Calculated properties

AsCdPt5 (space group P4/mmm), constrained to the CdPt5P lattice by HSE06 → density of states within about 0.2 eV of the Fermi level 0.340 states/eV per atom
MnPbPd2 (space group Fm-3m), +2.4% (001) biaxial strain by AM05 → density of states within about 0.2 eV of the Fermi level 0.517 states/eV per atom, mean Fermi velocity 5.843 10⁵ m/s, spin polarisation near the Fermi level -16.41 %, largest spin moment on one atom 3.873 μB, mean in-plane stress, positive in tension 1.091 GPa
InLa3O (space group P4/mmm) by LAK (remark: doubtful: it relaxed to a cell whose proportions differ from the given one's by over 8%) → density of states within about 0.2 eV of the Fermi level 0.907 states/eV per atom
AlIr2Mg2 (space group Immm) by vdW-DF-C09 → density of states within about 0.2 eV of the Fermi level 0.388 states/eV per atom
PtTe (space group R-3m), -1.6% (0001) biaxial strain by r²SCAN+rVV10 → density of states within about 0.2 eV of the Fermi level 0.436 states/eV per atom, mean Fermi velocity 8.363 10⁵ m/s
AgCu4In (space group F-43m) by BEEF-vdW → density of states within about 0.2 eV of the Fermi level 0.348 states/eV per atom
AuB (space group P4/nmm), constrained to the IrB lattice by PBEsol+SOC → density of states within about 0.2 eV of the Fermi level 0.325 states/eV per atom
AuRhTi4 (space group P4/mmm) by PBEsol → density of states within about 0.2 eV of the Fermi level 0.570 states/eV per atom, shear modulus (Hill average) 67.66 GPa, Young's modulus (Hill average) 177.9 GPa, elastic constant C11 256.6 GPa, elastic constant C12 104.0 GPa, elastic constant C13 135.7 GPa
trivanadium silicide (space group Pm-3m) by MS-B86bl → density of states within about 0.2 eV of the Fermi level 1.278 states/eV per atom, mean Fermi velocity 1.893 10⁵ m/s
ω-molybdenum by PBEsol → density of states within about 0.2 eV of the Fermi level 1.312 states/eV per atom, mean Fermi velocity 4.200 10⁵ m/s
Ge3NiPd2Ti3 (space group Amm2) by HSE06 → density of states within about 0.2 eV of the Fermi level 0.297 states/eV per atom
RhNi2Ag3 (space group P4/mmm) by PBEsol → density of states within about 0.2 eV of the Fermi level 1.375 states/eV per atom, spin polarisation near the Fermi level -54.00 %, shear modulus (Hill average) 57.05 GPa, Young's modulus (Hill average) 153.8 GPa, elastic constant C11 264.9 GPa, elastic constant C12 109.5 GPa
SrPtPdZn (space group R3m) by r2SCAN → density of states within about 0.2 eV of the Fermi level 0.308 states/eV per atom, mean Fermi velocity 7.097 10⁵ m/s
Zr2As (space group I4/mmm), on the lattice of Ti2As by PBEsol → density of states within about 0.2 eV of the Fermi level 0.468 states/eV per atom
In2N (space group R-3m) by r2SCAN → density of states within about 0.2 eV of the Fermi level 0.246 states/eV per atom
CdMg2N2 (space group I4/mmm) by r2SCAN → density of states within about 0.2 eV of the Fermi level 0.143 states/eV per atom
Al3Mo4Pt (space group Fmm2) by v2-sregTM → density of states within about 0.2 eV of the Fermi level 0.544 states/eV per atom
AgNbZr (space group I4mm) by optB88-vdW → density of states within about 0.2 eV of the Fermi level 0.911 states/eV per atom, mean Fermi velocity 3.571 10⁵ m/s
Ga2Ta3Zr (space group Fmm2) by SOGGA → density of states within about 0.2 eV of the Fermi level 0.486 states/eV per atom
ScSnTe (space group P4/nmm), -0.5% (001) biaxial strain by LDA → density of states within about 0.2 eV of the Fermi level 0.481 states/eV per atom, energy relative to the unstrained cell 0.648 meV/atom, mean in-plane stress, positive in tension -0.912 GPa
L12 TiCo3 (space group Pm-3m) by MS-B86bl (remark: doubtful) → density of states within about 0.2 eV of the Fermi level 0.833 states/eV per atom, mean Fermi velocity 2.720 10⁵ m/s, spin polarisation near the Fermi level -92.24 %, largest spin moment on one atom 1.213 μB
NiPd2V (space group P4/mmm) by HSE06 → density of states within about 0.2 eV of the Fermi level 0.771 states/eV per atom, mean Fermi velocity 4.688 10⁵ m/s, shear modulus (Hill average) 70.76 GPa, Young's modulus (Hill average) 189.5 GPa, elastic constant C11 326.0 GPa, elastic constant C12 141.9 GPa
gallium monoxide (space group F-43m) by r2SCAN → density of states within about 0.2 eV of the Fermi level 0.347 states/eV per atom, mean Fermi velocity 6.394 10⁵ m/s, energy relative to the Immm structure 648.1 meV/atom
InO4W (space group Cmmm), +3% (001) biaxial strain by PBEsol → density of states within about 0.2 eV of the Fermi level 0.218 states/eV per atom, energy relative to the unstrained cell 19.95 meV/atom, mean in-plane stress, positive in tension 8.703 GPa